Compound	Space group	System	Method	Remark	Result
amorphous Ga-Zn-O with Ga:Zn = 5:1	-	O atom (bonded to 3 Ga; 2.64 Å from the defect) at an O vacancy (charge +2; the missing O was bonded to 3 Ga; nearest metals Ga at 2.1 Å, Ga at 2.6 Å, Ga at 2.7 Å, Ga at 2.9 Å and Ga at 3.8 Å)	LAK on r²SCAN geometries	such values missed their lab check; a learned potential made the glass; includes a lasting rearrangement of the glass	¹⁷O QCC (C_Q) 4.71 MHz
HfO2/SiO2 on strained Si0.75Ge0.25(001) lattice-matched in plane to Si	-	Si atom (bonded to 2 O at 1.61 to 1.89 Å, 1 S at 2.06 Å and 1 Si at 2.35 Å; bonded to the added S; at the Si0.75Ge0.25/SiO2 interface at the channel's upper face) at a Si dangling bond (backed by one Ge, one O and one Si) with added S (charge +1; at the Si0.75Ge0.25/SiO2 interface at the channel's upper face) in a stack	HSE06 ΔSCF	atoms' shifts narrowly missed their lab check; one small model of the interface; the alloy is an ordered stand-in; the defect has rebonded away from its first site; the frozen core made Si's shifts 12% too large in test molecules	EB(Si 2p, with defect) − EB(Si 2p, same atom without defect) 1.98 eV
ruthenium-doped 2H-MoTe2 (P63/mmc) at a doping level of 5.4×10²⁰ atoms/cm³ (4.17% Mo-site substitution)	-	3D bulk layered phase, charge-neutral ordered dopants, undoped r2SCAN+rVV10 cell, mm2 dopant site, no spin-orbit	TASK on r²SCAN+rVV10 geometries	not checked against measurements; another form is close in energy, and other methods may prefer it	calculated ⟨EIB⟩ − EV of the lowest gap impurity band 0.42 eV; calculated bottom of the lowest impurity band in the gap, above the valence band edge 0.32 eV; calculated lowest gap impurity band, upper edge above the VBM 0.47 eV; percent occupancy of the lowest impurity band in the forbidden gap 100 %; fraction on Ru of the lowest impurity band in the gap 13 %; weight on Ru neighbor sites of the lowest-lying impurity band in the gap 9 %
Ru(0001), with a quarter layer of O in hcp hollows (2×2)	-	band of the antisymmetric deformation of CH3 bonded to N (the lower in wavenumber of 2 such; one mode per cell) at the reacting site after the step Ti(NMe2)4 → Ti(NMe2)3* + NMe2*, 1.0 nm² cell	GGA-PBEsol	such values missed their lab check in r2SCAN+rVV10; the product may have lower forms	vibrational frequency in the harmonic approximation 1271 1/cm
aqueous conversion of [Sr(C2O4)(OH)(H2O)5]⁻ (distorted dodecahedral, singlet, ligand bound by 2 carboxyl O) to [Sr(C2O4)(OH)(H2O)6]⁻ (square antiprismatic, singlet, ligand bound by 1 carboxyl O)	-	balanced by liquid water; ligand, in any protonation state: oxalate	LC-ωPBE-D3(BJ)/SMD//B3LYP-D4 with no outer waters	not checked against measurements	standard ΔG at 25 °C 15.6 kJ mol⁻¹
gas-phase reaction between WOF4 and SiHCl yielding the insertion product WO(SiHClF)F3	-	-	ωB97X-D3(BJ)	-	entropy change of the reaction at 298 K and 1 bar -151.0 J/(mol K); zero-point energy difference (products minus reactants) 10.4 kJ mol⁻¹
interstitial H in non-crystalline In-Mg oxide of metal ratio In:Mg = 5:1	-	mean over 3 sites with 1×In + 1×Mg around each	HSE	a learned potential made the glass; probably too shallow; leaves out levels buried in the valence band	position of the filled H Kohn–Sham state relative to the CBM at charge -1 -1.53 eV
Si0.5Ge0.5(100)-(2×1) with one H on each dimer atom, then O added at 0.8 per nm²	-	recoil ejection of SiHO from the surface, kick along the outward normal to the group SiHO as a whole with ligands that it shared with its neighbours, which has 1 Si-Si, 1 Si-Ge and 1 O-Si bonds to the surface and whose Si lies 1.38 Å below the highest atom, 1.22 nm² cell at 0 K	r²SCAN molecular dynamics	not checked against measurements; the threshold for a recoil of one of its atoms alone could be quite different	energy threshold for recoil-induced ejection (E_thr) 10.3 eV; threshold recoil energy divided by the unrelaxed removal energy 1.40
gaseous Sr(diglyme)(C2H12B2N)2 (C2H12B2N has SMILES [BH3-][N+]([BH3-])(C)C)	-	from the crystal with space group Pnma, 4 formula units per primitive cell, hypothetical packing copied from the Ca analogue	rev-vdW-DF2	-	μ 6.74 D; d_avg(Sr–O) 2.642 Å; d_avg(Sr–B) 2.949 Å
MgO(100) (clean surface)	-	surface Mg atom (bonded to 4 O, and to F of the adsorbate; 0.1 Å below the adsorbate-free surface's top heavy atom) beside reacted hexafluorobutadiene (split into C4F5 (on Mg and O) and F (on Mg)), surface concentration Γ = 0.71 nm⁻²	PBEsol ΔSCF on r²SCAN+rVV10 geometries	its lab check passed, but had no case like this; its calibration, in a metal, may not carry over; other products may be lower	Mg 2p3/2 core ionization energy (relative to the vacuum level of the surface with no adsorbate, calibrated using one experimental peak) 54.19 eV
W	No. 223	vacancy-mediated migration of beryllium, W-site substitutional–vacancy pair, vacancy also on the W site	PBEsol on r²SCAN geometries	the same calculation in r2SCAN missed its lab check on differences between solutes	Ea for diffusion, equilibrium cv 6.19 eV; extrinsic diffusion activation energy (fixed vacancy concentration) 2.43 eV
bare tetragonal W2N(001), of the β-Mo2N type	-	etch step *W + *NH2 + HF(g) → *W-F + NH3(g) (HF turning NH2 into NH3; once the site has reacted with 2 HF), surface unit cell of 1.46 nm²	rev-vdW-DF2//r²SCAN+rVV10	not checked against measurements; its electronic state is in doubt; other bonds change too; the surface is metastable, as it has a lower form	lowest reaction energy found among the sites, separated reactants to separated products 0.23 eV
Al_In-F complex near the a-HfO2/a-In2O3 interface	-	3.0 Å from interface 1 on the amorphous In2O3 side	HSE	one site in one model	total spin magnetization in charge state +1 0.00 Bohr magnetons
Cu substituting for Al at the NiAl(110)/Si-terminated 3C-SiC(111) coincidence interface	-	1 solute per 1.16 nm², 10:14 surface unit cell match, twist angle 10.9°, SiC strain 1.4% and -0.6%	r²SCAN	not checked against measurements; an idealized interface, with no sites tried inside the SiC; includes a transfer of charge that parted faces wouldn't have	E_seg at the SiC fracture surface vs. a bulk NiAl substitutional site (negative = bound) 1.83 eV
the gas-phase silylation VCl4 + SiH2Cl2 → V(SiHCl2)Cl3 + HCl	-	-	ωB97M-V//ωB97X-D3(BJ)	spin-contaminated	Eckart-barrier tunneling enhancement factor at the highest saddle point at 100 °C 1.3; Eckart-barrier tunneling enhancement factor at the highest saddle point at 200 °C 1.2; Eckart-barrier tunneling enhancement factor at the highest saddle point at 300 °C 1.1; Eckart-barrier tunneling enhancement factor at the highest saddle point at 400 °C 1.1
Al3Sc	Pm-3m	randomly placed Cu atoms on Al sites, 12.0 per 100 lattice sites, or 16% of the Al sites, atoms at rest, averaged over directions	PBEsol + Kubo-Greenwood	-	ρ0 47.6 μΩ·cm; residual resistivity per unit defect concentration 4.0 μΩ cm per % of sites
ABC-type thermal ALD process for Ti5Si3 on Si/Ti-terminated Ti5Si3(0001) (A = Ti(N(CH3)2)4, B = SiHCl3, C = H2)	-	doses: 10 Pa for 2 s then 100 Pa for 10 s then 100 Pa for 10 s, with 5 s purges	a mean-field microkinetic model on optB88-vdW//rev-vdW-DF2 (worse than guessing on published processes)	this model missed its lab check; the model has no sink for the precursor's carbon, so any that stays limits growth; some by-products' volatility is assumed; etching; that may be false, as this functional puts deposition too far uphill; the amount may depend on the film's assumed reach	net Si loading per cycle at T = 300 °C -5.6 atoms/nm²; net Ti loading per cycle at T = 300 °C -9.4 atoms/nm²
OH-terminated α-cristobalite SiO2(101) with 4.9 OH nm⁻² as single silanols	-	reaction O-AlMe2* + H2 → O-AlHMe* + CH4 (co-reactant's ligand exchange; following O-H* + AlMe3 → O-AlMe2* + CH4; the grafted Al is bonded to one O and one OH of the surface), 1.63 nm² surface cell	rev-vdW-DF2//r²SCAN+rVV10	not checked against measurements	reactant Ead (negative for exothermic adsorption) -0.08 eV; overall reaction energy ΔE (isolated reactants → isolated products) -0.17 eV; reaction energy ΔE at the best site sampled, with reactants and products at infinite separation -0.34 eV; ΔE (separated reactants → adsorbed products, before desorption) 0.30 eV
amorphous Ga-Zn-O with Ga:Zn = 2:1	-	14 O atoms (those within 4 Å of the defect) at interstitial H (charge -1; as H on metal; nearest metals Ga at 1.6 Å, Zn at 1.8 Å, Ga at 3.0 Å, Ga at 3.1 Å and Ga at 3.2 Å)	r²SCAN	not checked against measurements; a learned potential made the glass; usually not the lowest form at this charge; includes a lasting rearrangement of the glass; without the cell's charged background, about 0.2 eV higher per unit of positive charge	average initial-state O 1s core-level binding energy shift relative to the same atoms in the defect-free structure -0.10 eV
cubic BAs	F-43m	Ba on B's site, in the growth that favours it most, with chemical potentials relative to the elements of -3.2 eV for Ba and -0.24 eV for B	r²SCAN with HSE06 band edges	not converged with the cell's size; not checked against measurements	formation energy at the VBM for charge state +1 9.80 eV; formation energy at the VBM for charge state 0 10.23 eV; formation energy at the VBM for charge state -1 11.27 eV; E_form (EF at midgap) 10.23 eV
CH3CH(CH3)OH* → CH3C(CH3)OH* + H* over Mo(110) carrying 1.1 PhMe/nm²	-	1.75 nm² surface supercell	harmonic transition-state theory on rev-vdW-DF2	this method missed its lab check on clean surfaces' barriers; may be too fast, as any rise to the separated fragments isn't counted	decadic logarithm of the forward rate coefficient in s⁻¹ at 200 °C 4.8; decadic logarithm of the forward rate coefficient in s⁻¹ at 300 °C 6.1; decadic logarithm of the forward rate coefficient in s⁻¹ at 400 °C 7.0
HfSiO4	No. 141	interstitial zirconium atom (Zr_i), most stable configuration on the diffusion path	HSE	not checked against measurements	lowest principal value of the defect elastic dipole, q = +2, Fermi energy at the valence-band maximum (expansion positive) 8.1 eV; second-largest principal value of the elastic dipole tensor Pij at q = +2 with the Fermi level at the valence band edge (positive sign for expansion) 22.4 eV; largest eigenvalue of the defect force-dipole tensor at charge +2, with the Fermi level at the valence band edge (positive when the defect expands the lattice) 33.0 eV
amorphous phase of In-Ga-Zn-O with 3:1:1 cation stoichiometry	-	O atom (bonded to 4 In; 3.19 Å from the defect) at interstitial H (charge -1; as H on metal; nearest metals In at 1.9 Å, In at 1.9 Å, Ga at 3.2 Å, Ga at 3.3 Å and Ga at 3.3 Å)	r²SCAN	not checked against measurements; a learned potential made the glass; usually not the lowest form at this charge; without the cell's charged background, about 0.2 eV higher per unit of positive charge; with the core hole its sign may differ	ΔEB(O 1s, initial state) with respect to the pristine-film O average 0.35 eV; defect-induced initial-state shift in the O 1s binding energy of the same atom -0.06 eV
monoclinic HfO2	P21/c	W on Hf's site next to a vacancy of O, charge 0, spin 1, on the O site with 4 Hf at a mean 2.20 Å, about C1 symmetry, nucleus: Hf with 7 O at 2.04 to 2.27 Å, 3.33 Å from the atom with the most spin	DD-PBE0 on HSE06 geometries	-	∫(ρ↑ − ρ↓) dV over the atom's Voronoi cell 0.003 electrons